rVV10 gives an isolated sheet of ytterbium oxybromide (space group P4/nmm) (2L) a cleavage energy E_cl of 0.36 J m-2.

DFT (PBEsol) gives Cu3AgGa4O8 (space group R-3m) (remark: doubtful) a relative permittivity ε_r (electronic contribution, averaged over directions) of 6.115 and an orientationally averaged refractive index in the long-wavelength limit of 2.473.

SCAN gives Ni3Au2Zn3 (space group P-4m2) (remark: doubtful: it includes the strain energy of another functional's geometry) a ΔH_f of -0.16 eV per atom.

rev-vdW-DF2 gives the (10-10) surface of La3BiSe2 (space group P-3m1) (15.2 Å film) (remark: doubtful: it includes the strain energy of another functional's geometry) a surface formation energy of 1.11 J m-2.

optB86b-vdW predicts that a Sb-on-Si substitution in MoNi2Si2 (space group P4/mbm) (substituted fraction x = 1/12) has an average DOS within approximately ±0.4 eV of the Fermi level of 0.316 states/eV per atom.

r2SCAN meta-GGA predicts that Br substituting for S (site 5 of 5) in Cd4Zn4S5Te3 (space group P3m1) (1 in 15) (remark: doubtful) has a net spin magnetisation per cell of 0.333 Bohr magnetons and a largest local magnetic moment (spin contribution) of 0.020 Bohr magnetons.

r²SCAN+D3(BJ) gives a neutral C vacancy (next to 6 V) in Ta3V2C5 (space group R-3m) (40-atom simulation cell, with respect to the elemental phases) a defect formation energy of -0.18 eV.

HISS+SOC predicts that Sc4Pt2CuZn (space group C2/m) has an average DOS within approximately ±0.4 eV of the Fermi level of 0.414 states/eV per atom.

HSE06 hybrid DFT predicts that a (0001) slab of Sc3S2 (space group R-3c) (8.8-Å-thick slab) has a WF of 4.15 eV.

PBEsol+DMFT predicts that chromium sulfide chloride (space group Pmmn) has a maximum long-time d-shell magnetic moment in the paramagnetic phase of 3.124 Bohr magnetons and a highest instantaneous on-site magnetic moment of the d electrons of 3.321 Bohr magnetons.

DFT (PBEsol) predicts that Nb4InC2P (space group P-6m2) has an elastic stiffness coefficient c33 of 311.7 GPa, an elastic stiffness coefficient c44 of 140.6 GPa, a ν_VRH of 0.252, a polycrystalline longitudinal elastic wave velocity v_l of 6.676 km s⁻¹, a polycrystalline transverse sound velocity of 3.844 km s⁻¹ and an elastic Debye temperature θ_D of 521.8 K.

r2SCAN meta-GGA predicts that InAl3N3As (space group Pm) has a unit-cell edge length a of 5.395 Å, a unit cell dimension b of 3.393 Å and a cell parameter along the c axis of 6.147 Å.